formula  symmetry  case  theory  DOS within ~0.4 eV of E_F [states/eV per atom]
CaAg2GeSi  I4mm  Ge_Si^0 center, 25-atom simulation cell  r²SCAN  0.295